Relaxed structures from a DFT study of Li on Ga's site at the threading mixed (a+c) dislocation in GaN (P63mc)

They can include metastable forms and reference structures, such as a clean host or a free molecule. Learned potentials proposed many of the starting structures, and made any amorphous part.

The defect in the dipole's cell (Ga335LiN336, charge -1, net moment 1 μB), relaxed in r2SCAN:
672
Lattice="19.2073 -19.3712 2.4399 18.9034 19.3712 -3.2153 0 0 10.3674" pbc="T T T"
N 16.951 11.997 -1.869
N 21.711 9.214 -1.77
N 20.168 11.984 -1.758
N 23.336 11.993 -1.792
N 15.475 14.849 -1.817
N 18.726 14.768 -1.664
Ga 13.674 10.172 -1.556
N 21.92 14.761 -1.639
Ga 28.069 7.421 -1.488
N 17.452 17.572 -1.454
Ga 26.459 10.15 -1.367
N 20.628 17.534 -1.44
Ga 16.891 10.122 -1.277
Ga 15.334 12.955 -1.323
Ga 24.925 7.42 -1.186
Ga 23.304 10.155 -1.175
Ga 24.94 12.909 -1.185
Ga 26.649 4.718 -1.093
Ga 18.55 7.352 -1.136
Ga 21.764 7.386 -1.076
Ga 20.116 10.133 -1.146
Ga 18.572 12.9 -1.131
Ga 21.774 12.905 -1.09
Ga 17.151 15.702 -1.008
Ga 20.345 4.613 -0.902
Ga 23.529 4.645 -0.921
Ga 20.357 15.672 -0.944
Ga 28.602 2.095 -0.761
Ga 35.335 0.986 -0.654
Ga 25.472 1.913 -0.673
Ga 19.079 18.453 -0.726
Ga 32.215 1.264 -0.633
Ga 19.147 1.822 -0.614
Ga 22.31 1.865 -0.618
Ga 30.31 -0.49 -0.471
N 32.563 4.802 -0.498
Ga 21.063 -0.927 -0.287
Ga 24.226 -0.887 -0.31
Ga 27.366 -0.801 -0.321
N 7.075 4.642 -0.288
Ga 34.111 3.821 -0.18
Ga 12.85 0.537 -0.124
N 10.348 4.577 -0.117
N 8.857 7.398 -0.069
Ga 26.215 -3.626 0.029
Ga 9.88 0.84 0.027
Ga 3.565 0.919 0.04
Ga 6.729 0.911 0.032
N 31.302 -4.385 0.111
N 10.519 10.211 0.094
Ga 29.49 -3.532 0.246
N 12.114 7.328 0.216
Ga 16.791 -3.802 0.313
Ga 5.438 3.696 0.253
Ga 8.649 3.665 0.325
N 13.706 4.414 0.397
N 29.642 4.735 0.395
Ga 7.204 6.471 0.446
N 27.999 7.452 0.448
N 13.718 10.184 0.418
Li 31.284 3.727 0.504
Ga 11.921 3.577 0.553
Ga 10.423 6.416 0.634
N 15.326 7.285 0.591
N 26.411 10.176 0.577
N 15.372 12.97 0.645
Ga 31.269 -6.278 0.719
N 12.197 -4.776 0.717
N 16.915 10.124 0.689
Ga 15.393 -6.594 0.82
N 26.608 4.685 0.844
N 18.566 7.331 0.827
N 24.9 7.414 0.76
N 20.115 10.134 0.811
N 23.28 10.164 0.776
N 18.571 12.916 0.829
N 24.895 12.942 0.763
N 10.638 -7.442 0.877
N 17.133 4.506 0.935
Ga 29.636 6.538 0.886
N 21.764 7.373 0.878
Ga 12.077 9.211 0.861
N 21.75 12.926 0.864
N 33.474 -1.64 0.995
N 23.533 4.619 1.03
Ga 13.669 6.292 1.014
N 17.131 15.726 0.952
N 20.323 15.702 1.013
N 20.368 4.581 1.058
Ga 28.027 9.254 1.061
Ga 13.688 12.064 1.066
N 7.55 -7.395 1.236
Ga 13.841 -4.074 1.176
Ga 33.126 -3.517 1.241
N 28.631 1.995 1.176
Ga 15.272 9.178 1.187
N 19.042 18.492 1.228
Ga 12.271 -6.591 1.324
N 9.223 -4.668 1.263
N 35.361 1.029 1.305
N 32.237 1.359 1.308
N 19.172 1.779 1.345
N 22.336 1.831 1.339
N 25.498 1.869 1.285
Ga 26.52 6.526 1.332
Ga 24.884 9.245 1.348
Ga 16.929 11.984 1.347
N 30.287 -0.513 1.443
N 16.015 1.634 1.36
Ga 28.249 3.842 1.421
Ga 16.952 6.403 1.408
Ga 18.509 9.201 1.405
Ga 23.34 11.989 1.441
Ga 15.443 14.804 1.393
Ga 10.693 -9.249 1.495
N 6.158 -4.611 1.493
Ga 23.381 6.476 1.531
Ga 21.719 9.224 1.46
Ga 20.155 11.977 1.468
N 11.203 -1.987 1.561
N 24.246 -0.928 1.645
N 27.374 -0.858 1.628
Ga 15.623 3.504 1.602
Ga 20.194 6.451 1.556
Ga 18.699 14.746 1.557
Ga 21.9 14.745 1.589
N 8.057 -1.851 1.679
N 14.769 -1.36 1.707
N 17.907 -1.059 1.727
N 21.085 -0.968 1.67
Ga 35.135 -0.849 1.727
Ga 25.16 3.732 1.704
Ga 9.163 -6.51 1.776
Ga 10.828 -3.826 1.843
N 4.894 -1.834 1.753
N 12.833 0.566 1.805
Ga 18.82 3.652 1.754
Ga 22.009 3.697 1.782
N 34.096 3.877 1.765
Ga 17.424 17.538 1.77
Ga 20.598 17.513 1.787
N 23.033 -3.714 1.949
Ga 32.094 -0.542 1.881
N 19.873 -3.753 2.021
N 26.243 -3.675 1.991
N 3.592 0.942 1.995
N 6.755 0.939 1.987
N 9.895 0.881 1.979
Ga 27.169 1.034 2.008
Ga 30.38 1.629 2.04
N 23.067 -14.724 2.11
Ga 7.764 -3.712 2.13
Ga 17.676 0.827 2.111
Ga 20.813 0.909 2.089
Ga 23.978 0.95 2.06
Ga 33.855 2.024 2.087
N 19.899 -14.722 2.169
N 24.823 -11.967 2.243
N 21.619 -6.489 2.185
N 24.814 -6.459 2.171
Ga 4.628 -3.694 2.249
N 29.519 -3.557 2.198
N 5.463 3.72 2.211
N 16.786 -14.661 2.341
N 21.623 -11.98 2.254
N 20.086 -9.248 2.345
N 23.264 -9.225 2.253
N 26.483 -9.195 2.316
N 28.055 -6.394 2.324
N 16.769 -3.882 2.25
Ga 14.654 0.576 2.254
N 8.68 3.699 2.288
N 18.465 -11.968 2.403
N 18.468 -6.539 2.363
Ga 19.56 -1.887 2.443
Ga 22.722 -1.841 2.392
Ga 25.888 -1.79 2.39
Ga 29.064 -1.648 2.362
Ga 12.884 -1.412 2.406
Ga 9.706 -1.006 2.381
Ga 6.518 -0.932 2.445
N 7.227 6.489 2.406
Ga 19.605 -18.45 2.507
Ga 16.395 -2.036 2.533
Ga 3.344 -0.924 2.48
N 11.954 3.596 2.511
N 30.887 3.755 2.452
N 16.926 -9.255 2.597
N 10.459 6.432 2.601
Ga 21.468 -15.683 2.707
N 15.312 -11.931 2.708
N 31.336 -6.288 2.698
Ga 21.492 -4.625 2.689
Ga 24.671 -4.583 2.67
Ga 11.562 1.698 2.712
Ga 2.04 1.848 2.718
Ga 8.382 1.817 2.719
Ga 5.208 1.85 2.702
Ga 32.533 4.67 2.695
Ga 18.323 -15.673 2.809
Ga 23.214 -12.907 2.84
Ga 23.234 -7.371 2.839
N 15.333 -6.557 2.759
Ga 27.932 -4.487 2.8
N 29.521 6.543 2.834
N 12.113 9.201 2.835
Ga 20.047 -12.92 2.918
Ga 21.688 -10.155 2.925
Ga 24.869 -10.124 2.904
Ga 20.082 -7.413 2.941
Ga 26.441 -7.322 2.898
Ga 18.386 -4.687 2.854
Ga 7.093 4.615 2.933
Ga 28.08 -10.109 3.031
N 13.775 -9.235 2.989
N 13.722 -3.776 2.992
N 13.732 6.301 2.992
N 27.962 9.242 3.005
N 13.713 12.071 3.041
Ga 16.909 -12.888 3.128
Ga 18.538 -10.167 3.095
Ga 29.676 -7.266 3.135
Ga 10.354 4.533 3.095
Ga 8.845 7.383 3.148
N 12.185 -11.886 3.174
Ga 16.959 -7.446 3.22
N 33.11 -3.529 3.193
N 15.303 9.175 3.159
N 12.207 -6.525 3.264
Ga 15.313 -4.722 3.32
Ga 31.342 -4.409 3.342
N 26.442 6.487 3.281
N 24.848 9.232 3.296
Ga 10.484 10.201 3.306
N 16.951 11.995 3.314
Ga 15.395 -10.158 3.416
N 10.63 -9.204 3.434
N 28.061 3.731 3.37
N 16.976 6.381 3.374
Ga 12.075 7.303 3.425
N 18.522 9.196 3.367
N 21.708 9.214 3.414
N 20.168 11.984 3.426
N 23.335 11.994 3.392
N 15.478 14.843 3.365
Ga 13.783 -12.874 3.517
N 15.541 3.522 3.534
Ga 29.645 4.761 3.539
N 20.178 6.427 3.514
N 23.335 6.446 3.483
N 18.727 14.767 3.52
N 21.92 14.761 3.544
Ga 13.755 4.423 3.638
Ga 13.673 10.172 3.628
Ga 13.832 -7.45 3.655
N 9.1 -6.462 3.719
N 35.105 -0.814 3.679
N 18.768 3.621 3.712
N 21.946 3.653 3.736
N 25.062 3.676 3.652
Ga 28.04 7.449 3.694
N 20.629 17.534 3.744
N 17.452 17.57 3.729
N 10.731 -3.738 3.78
N 32.076 -0.557 3.816
Ga 15.293 7.294 3.801
Ga 26.451 10.16 3.816
Ga 12.259 -10.121 3.85
Ga 16.891 10.121 3.907
Ga 15.335 12.952 3.861
Ga 12.346 -4.73 3.962
N 20.756 0.859 4.042
N 23.91 0.893 4.016
N 27.094 0.971 3.97
N 30.306 1.406 3.982
N 33.845 2.09 4.036
Ga 18.547 7.352 4.047
Ga 24.914 7.423 3.996
Ga 20.114 10.133 4.037
Ga 23.3 10.157 4.009
Ga 24.938 12.913 3.998
Ga 10.704 -7.421 4.121
N 7.698 -3.66 4.076
N 17.624 0.788 4.061
Ga 17.086 4.557 4.148
Ga 26.612 4.714 4.09
Ga 21.759 7.387 4.107
Ga 18.571 12.9 4.052
Ga 21.773 12.906 4.093
N 4.578 -3.655 4.201
Ga 33.456 -1.718 4.208
N 14.618 0.55 4.187
Ga 17.152 15.701 4.175
Ga 20.357 15.672 4.24
N 22.669 -1.893 4.346
N 25.836 -1.848 4.345
N 28.981 -1.745 4.317
N 12.827 -1.328 4.343
N 9.646 -0.953 4.341
Ga 20.339 4.613 4.281
Ga 23.511 4.646 4.263
N 19.507 -1.94 4.398
N 3.296 -0.884 4.434
N 6.462 -0.885 4.401
Ga 28.586 2.11 4.422
N 19.63 -18.421 4.464
Ga 7.577 -7.395 4.475
Ga 9.252 -4.694 4.506
N 16.391 -2.113 4.484
Ga 35.335 0.981 4.532
Ga 25.467 1.911 4.508
Ga 19.079 18.453 4.458
N 21.443 -4.664 4.642
N 24.643 -4.618 4.63
Ga 32.22 1.262 4.569
Ga 15.99 1.711 4.582
Ga 19.146 1.822 4.57
Ga 22.308 1.864 4.565
N 21.484 -15.659 4.662
Ga 6.151 -4.627 4.727
Ga 30.311 -0.48 4.702
N 11.499 1.781 4.67
N 1.997 1.887 4.671
N 5.167 1.89 4.657
N 8.344 1.865 4.676
N 32.514 4.763 4.688
N 18.323 -15.639 4.76
N 23.226 -12.89 4.795
N 23.216 -7.386 4.794
N 18.312 -4.742 4.799
N 27.921 -4.538 4.771
Ga 11.149 -2.074 4.794
N 20.045 -12.901 4.868
N 21.677 -10.151 4.876
N 24.877 -10.12 4.862
N 20.041 -7.43 4.888
N 26.446 -7.339 4.862
Ga 8.025 -1.885 4.905
Ga 14.738 -1.283 4.945
Ga 17.887 -0.999 4.949
Ga 21.063 -0.929 4.897
Ga 24.225 -0.889 4.874
Ga 27.365 -0.805 4.861
N 7.075 4.642 4.896
N 18.509 -10.162 5.04
N 28.105 -10.11 4.997
Ga 4.864 -1.856 4.981
Ga 34.134 3.803 4.98
N 16.891 -12.859 5.073
N 29.711 -7.285 5.109
Ga 12.849 0.537 5.059
N 10.347 4.577 5.066
N 8.856 7.399 5.115
Ga 18.089 -17.502 5.219
N 16.895 -7.474 5.163
Ga 23.011 -3.679 5.176
Ga 26.214 -3.628 5.213
Ga 9.88 0.84 5.211
Ga 3.564 0.919 5.224
Ga 6.729 0.911 5.216
Ga 23.095 -14.751 5.339
N 15.2 -4.812 5.257
N 31.303 -4.387 5.293
Ga 19.861 -3.714 5.253
N 10.518 10.211 5.278
Ga 19.933 -14.756 5.402
N 15.343 -10.166 5.359
Ga 21.619 -6.464 5.416
Ga 24.798 -6.43 5.397
Ga 29.491 -3.532 5.428
Ga 5.437 3.696 5.436
N 12.114 7.328 5.399
N 13.721 -12.844 5.475
Ga 21.647 -11.993 5.486
Ga 24.831 -11.976 5.468
Ga 23.268 -9.216 5.482
Ga 26.47 -9.188 5.537
Ga 28.021 -6.369 5.541
Ga 16.791 -3.802 5.497
Ga 8.648 3.665 5.508
N 29.535 4.811 5.469
Ga 16.815 -14.705 5.578
Ga 18.504 -11.993 5.64
Ga 20.109 -9.243 5.581
N 13.76 -7.479 5.596
Ga 18.489 -6.516 5.603
N 13.705 4.414 5.581
Ga 7.204 6.471 5.63
N 27.981 7.47 5.638
N 13.718 10.184 5.601
Ga 11.921 3.577 5.737
N 12.191 -10.132 5.792
Ga 16.968 -9.279 5.836
Ga 10.423 6.416 5.818
N 15.326 7.285 5.775
N 26.404 10.183 5.761
N 15.372 12.969 5.829
Ga 15.363 -11.994 5.937
Ga 31.269 -6.279 5.903
N 12.198 -4.773 5.901
Ga 31.183 4.081 5.851
N 24.892 7.417 5.942
N 16.914 10.124 5.873
N 24.893 12.945 5.947
Ga 15.392 -6.593 6.003
N 26.604 4.689 6.035
N 18.565 7.331 6.011
Ga 12.077 9.211 6.045
N 20.114 10.134 5.995
N 23.278 10.166 5.96
N 18.571 12.916 6.012
N 21.749 12.927 6.047
N 10.636 -7.436 6.061
N 17.133 4.506 6.118
Ga 29.609 6.601 6.092
N 21.761 7.374 6.062
N 17.132 15.725 6.136
Ga 13.834 -9.276 6.232
N 33.48 -1.655 6.171
N 20.367 4.581 6.242
N 23.529 4.621 6.215
Ga 13.668 6.291 6.197
Ga 13.688 12.064 6.25
N 20.323 15.702 6.196
Ga 28.019 9.271 6.252
Ga 12.25 -11.934 6.415
N 7.546 -7.388 6.419
N 9.222 -4.666 6.446
Ga 13.841 -4.072 6.361
Ga 33.129 -3.528 6.423
N 28.647 2.031 6.371
Ga 15.272 9.178 6.371
N 19.043 18.491 6.412
Ga 12.271 -6.589 6.507
N 35.365 1.026 6.488
N 32.259 1.321 6.498
N 16.015 1.633 6.543
N 19.172 1.779 6.529
N 22.337 1.832 6.523
N 25.5 1.873 6.466
Ga 26.506 6.533 6.521
Ga 24.88 9.247 6.533
Ga 16.929 11.984 6.531
N 30.291 -0.512 6.622
Ga 16.951 6.403 6.592
Ga 18.508 9.201 6.589
Ga 21.717 9.225 6.644
Ga 23.339 11.991 6.625
Ga 15.443 14.804 6.577
Ga 10.686 -9.243 6.676
N 6.157 -4.609 6.676
N 11.202 -1.986 6.744
Ga 28.226 3.867 6.652
Ga 20.192 6.451 6.741
Ga 23.376 6.479 6.718
Ga 20.155 11.977 6.652
Ga 18.699 14.746 6.741
N 24.248 -0.926 6.829
N 27.379 -0.851 6.81
Ga 15.624 3.504 6.786
Ga 21.9 14.745 6.773
N 8.057 -1.85 6.863
N 4.894 -1.833 6.937
N 14.768 -1.361 6.891
N 17.907 -1.06 6.911
N 21.085 -0.968 6.854
Ga 35.137 -0.851 6.91
Ga 18.82 3.651 6.938
Ga 25.151 3.734 6.888
N 34.137 3.874 6.914
Ga 9.161 -6.506 6.96
Ga 10.828 -3.825 7.027
N 12.833 0.567 6.989
Ga 22.007 3.697 6.967
Ga 17.426 17.537 6.954
Ga 20.599 17.512 6.971
N 23.034 -3.713 7.132
Ga 32.105 -0.575 7.065
N 18.047 -17.457 7.172
N 19.873 -3.753 7.204
N 26.244 -3.671 7.175
N 3.593 0.942 7.179
N 6.755 0.939 7.171
N 9.895 0.881 7.163
Ga 23.981 0.951 7.244
Ga 27.172 1.041 7.187
Ga 30.393 1.551 7.23
N 23.065 -14.724 7.294
Ga 7.764 -3.71 7.314
Ga 17.676 0.826 7.295
Ga 20.814 0.909 7.272
Ga 33.856 2.029 7.276
N 19.894 -14.721 7.352
N 21.623 -11.98 7.438
N 24.823 -11.967 7.427
N 23.264 -9.224 7.437
N 21.62 -6.488 7.368
N 24.815 -6.458 7.354
N 16.769 -3.883 7.434
Ga 4.628 -3.693 7.433
N 29.519 -3.553 7.379
Ga 14.654 0.576 7.438
N 5.465 3.72 7.395
N 16.774 -14.652 7.519
N 20.086 -9.248 7.528
N 26.483 -9.194 7.499
N 18.468 -6.541 7.547
N 28.056 -6.392 7.507
Ga 29.062 -1.648 7.549
N 8.681 3.699 7.471
N 18.464 -11.969 7.585
Ga 19.56 -1.887 7.627
Ga 22.723 -1.84 7.575
Ga 25.891 -1.785 7.574
Ga 12.884 -1.41 7.59
Ga 9.705 -1.005 7.565
Ga 6.518 -0.932 7.629
N 7.228 6.489 7.59
Ga 19.603 -18.449 7.691
Ga 16.394 -2.037 7.717
Ga 3.343 -0.924 7.663
N 11.955 3.596 7.695
N 31.08 3.703 7.658
N 16.925 -9.26 7.78
N 10.46 6.433 7.785
Ga 21.465 -15.682 7.89
N 15.316 -11.941 7.882
N 15.333 -6.559 7.942
N 31.336 -6.287 7.882
Ga 21.493 -4.624 7.873
Ga 24.672 -4.581 7.854
Ga 11.562 1.698 7.895
Ga 2.041 1.848 7.901
Ga 8.382 1.817 7.903
Ga 5.209 1.851 7.885
Ga 18.319 -15.671 7.99
Ga 23.214 -12.907 8.023
Ga 23.235 -7.37 8.023
Ga 18.386 -4.688 8.037
Ga 27.933 -4.486 7.983
Ga 32.685 4.693 8.002
N 29.562 6.486 8.035
N 12.113 9.202 8.018
Ga 20.049 -12.919 8.102
Ga 21.689 -10.154 8.108
Ga 24.87 -10.123 8.088
Ga 20.083 -7.413 8.125
Ga 26.442 -7.321 8.082
Ga 7.094 4.615 8.117
Ga 28.08 -10.109 8.215
N 13.776 -9.239 8.173
N 13.723 -3.777 8.177
N 13.732 6.301 8.176
N 27.974 9.225 8.192
N 13.713 12.072 8.224
Ga 16.919 -12.886 8.319
Ga 18.54 -10.167 8.279
Ga 29.676 -7.265 8.319
Ga 10.355 4.533 8.279
Ga 8.845 7.383 8.331
N 15.304 9.175 8.343
N 12.179 -11.889 8.357
Ga 16.96 -7.448 8.403
N 12.209 -6.526 8.447
N 33.112 -3.532 8.376
Ga 15.314 -4.724 8.504
Ga 31.347 -4.41 8.529
N 26.455 6.486 8.462
N 24.852 9.229 8.479
Ga 10.485 10.201 8.49
Ga 15.398 -10.157 8.6
N 10.628 -9.204 8.617
N 28.156 3.773 8.595
N 16.978 6.381 8.558
Ga 12.076 7.303 8.609
N 18.523 9.196 8.551
Ga 13.805 -12.819 8.702
N 15.543 3.522 8.718
N 20.182 6.427 8.698
N 23.343 6.446 8.668
Ga 13.833 -7.451 8.839
N 25.091 3.681 8.833
Ga 13.756 4.423 8.823
Ga 29.824 4.697 8.818
N 9.1 -6.462 8.903
N 35.108 -0.815 8.863
N 18.773 3.622 8.896
N 21.957 3.656 8.921
Ga 12.259 -10.114 9.035
N 10.732 -3.738 8.963
N 32.076 -0.571 8.999
Ga 15.294 7.294 8.985
Ga 12.346 -4.731 9.146
N 27.094 0.979 9.145
N 17.625 0.789 9.245
N 20.758 0.861 9.225
N 23.913 0.898 9.2
N 30.3 1.367 9.161
N 33.849 2.089 9.221
Ga 10.704 -7.42 9.305
N 7.698 -3.66 9.26
Ga 17.089 4.557 9.332
N 4.578 -3.655 9.385
Ga 33.462 -1.717 9.399
N 14.618 0.55 9.371
N 22.67 -1.891 9.529
N 25.837 -1.844 9.528
N 28.977 -1.751 9.502
N 12.827 -1.328 9.526
N 9.647 -0.953 9.525
N 19.633 -18.422 9.647
N 19.508 -1.939 9.582
N 3.297 -0.884 9.618
N 6.462 -0.885 9.585
Ga 7.575 -7.39 9.661
Ga 9.252 -4.693 9.69
N 16.392 -2.113 9.668
N 21.49 -15.66 9.844
N 21.444 -4.663 9.825
N 24.643 -4.616 9.814
Ga 15.99 1.711 9.765
N 5.168 1.89 9.841
N 18.339 -15.641 9.939
Ga 6.151 -4.625 9.912
N 11.5 1.781 9.854
N 1.999 1.887 9.855
N 8.344 1.865 9.86
N 23.227 -12.89 9.978
N 24.877 -10.12 10.046
N 23.217 -7.385 9.978
N 26.446 -7.339 10.046
N 18.313 -4.741 9.982
N 27.921 -4.539 9.955
Ga 11.15 -2.074 9.977
N 20.049 -12.9 10.051
N 21.679 -10.15 10.06
N 20.043 -7.429 10.072
Ga 8.025 -1.885 10.089
Ga 14.738 -1.283 10.129
Ga 17.887 -0.998 10.133
N 18.512 -10.16 10.224
N 28.105 -10.11 10.181
Ga 4.865 -1.856 10.165
N 16.9 -12.857 10.26
N 16.897 -7.471 10.346
N 29.711 -7.285 10.293
Ga 18.092 -17.502 10.401
N 15.201 -4.813 10.441
Ga 19.862 -3.713 10.437
Ga 23.011 -3.677 10.359
Ga 23.098 -14.751 10.523
N 15.35 -10.159 10.54
Ga 19.942 -14.756 10.587
N 13.747 -12.836 10.63
Ga 21.62 -6.463 10.6
Ga 24.799 -6.429 10.58
Ga 21.65 -11.992 10.671
Ga 24.832 -11.976 10.652
Ga 23.27 -9.215 10.666
Ga 26.47 -9.187 10.721
Ga 28.021 -6.369 10.725
Ga 16.84 -14.707 10.765
Ga 18.51 -11.99 10.827
Ga 20.111 -9.242 10.765
N 13.761 -7.48 10.779
Ga 18.49 -6.514 10.787
N 12.196 -10.14 10.974
Ga 16.973 -9.274 11.022
Ga 15.376 -11.982 11.136
Ga 13.837 -9.277 11.417
Ga 12.276 -11.944 11.606
N 18.051 -17.458 12.354
